First-principles data

Crystal & Symmetry & Case & Theory & Remark & Result \\
\hline
(100) Ni₂MgSi₂ surface & I4/mmm & 9.5 Å film & HSE12s & - & electronic density of states near the Fermi level (within about 0.2 eV) 0.302 states/eV per atom \\
Al₃Co₃Ti₂ & P4mm & neutral Al vacancy (12-fold site), 32-atom cell, from the pure elements & PET-OMat-S (machine-learned potential) & - & formation energy 1.94 eV \\
(110) Zn₅Pd₄Zr surface & P4/mmm & 8.7 Å film & HSE12s & - & theoretical bandgap 0.00 eV \\
(101̄0) Ga₃RhY₂ surface & P6₃/mmc & 4.7 Å film & PET-OMAD-S (machine-learned potential) & - & surface energy 1.13 J m⁻² \\
(010) Y₂S₂Se surface & Immm & 10.7 Å film & DFT (LDA) & - & valence band maximum below the vacuum level 5.93 eV \\
(001) Pd₄CaGe₂ surface & P4₂/mnm & 5.8 Å film & DFT-r2SCAN & - & workfunction 4.08 eV \\
ordered Hf₀.₅Ti₀.₅S₂ & - & freestanding sheet & mBEEF & - & valence band maximum below the vacuum level 6.73 eV \\
(112̄0) Ru₂BaO₆ surface & P3̄1m & 10.6 Å film & DFT-r2SCAN & - & average nearest-neighbor distance 1.952 angstrom; slab thickness d between the centres of the outermost atoms 10.36 angstrom; min. internuclear distance 1.685 angstrom \\
Mo₅Nb₆Ge & C2/m & neutral Nb vacancy (next to 1 Ge, 7 Mo and 6 Nb), 24-atom cell, from the pure elements & r²SCAN+SOC & doubtful: it includes the strain energy of another functional's geometry & formation energy 4.22 eV \\
Nb2Mo3Si10 & Fmmm & neutral Si-on-Mo antisite (site 1 of 2), 45-atom cell & DFT-HSE06 & - & electronic density of states near the Fermi level (within about 0.4 eV) 0.167 states/eV per atom \\
Ga₂Cu₂ScMg & P3̄m1 & Au at the Cu position, 1 in 12 & DFT-r2SCAN & - & electronic density of states near the Fermi level (within about 0.4 eV) 0.396 states/eV per atom \\
(100) Cu₂PuSi₂ surface & I4/mmm & 3.9 Å film & DFT-PBEsol & not the ground state & electronic density of states near the Fermi level (within about 0.2 eV) 2.049 states/eV per atom; spin polarization near the Fermi level 79.08 %; maximum local spin moment 5.000 μ_B \\
La4InTe3 & I4/mmm & (100) surface, 16.0 Å film & HSE12 & - & electronic density of states near the Fermi level (within about 0.2 eV) 0.305 states/eV per atom \\
SrGe2As2 & R-3m & sheet, 2 layers & MGGAC & - & theoretical bandgap 0.59 eV \\
Ga₂Ba₃Si₂ & C2/m & Al at the Si position, 1 in 10 & PET-OMat-S (machine-learned potential) & - & substitution energy E_sub 0.57 eV \\
PtCoSe₄ & - & neutral Se-on-Co antisite in a sheet, 36-atom cell, from the pure elements & DFT-HSE06 & doubtful: it includes the strain energy of another functional's geometry & formation energy 1.17 eV \\